DFT results

We ran r2SCAN molecular dynamics on one impact of a neutral 25 eV Ar atom on Si(100)-(2×1), with one Cl on each dimer atom, after 6.8 exchanges per nm² of Cl for F (incident along the normal, on a line that passes 1.31 Å from Si 2.5 Å below the top and 0.63 Å from Si 3.8 Å below the top, slab at 0 K, depths below the host's highest atom, negative above it) (remark: one trajectory, not a mean) and found that its kinetic energy of the slab (at 37.3 fs) is 0.82 eV, its kinetic energy of the slab (at 43.5 fs) is 0.84 eV, its kinetic energy of the slab (at 54.5 fs) is 2.53 eV, its kinetic energy of the slab (at 72.4 fs) is 6.61 eV, its kinetic energy of the slab (at 223.1 fs) is 5.70 eV and its kinetic energy of the slab (at 373.1 fs) is 6.41 eV. When one impact of a neutral 25 eV Xe atom on F-bearing amorphous SiO$_2$, rearranged (normal incidence, aim point 0.1 Å from the highest-lying Si, line–atom distances 0.89 Å (F, 0.8 Å above top) and 0.10 Å (Si, 0.4 Å below top), 0 K slab, depth = distance below the highest host atom, negative when above) is calculated with r2SCAN molecular dynamics (remark: the total energy wasn't well conserved; one trajectory, not a mean; a learned potential made the glass), the kinetic energy of the slab (at 101.4 fs) is 11.08 eV, the kinetic energy of the slab (at 184 fs) is 8.00 eV, the kinetic energy of the slab (at 267.2 fs) is 6.69 eV, the kinetic energy of the slab (at 392.2 fs) is 5.97 eV, the kinetic energy of the slab (at 472.9 fs) is 5.62 eV and the kinetic energy of the slab (at 513.7 fs) is 5.13 eV.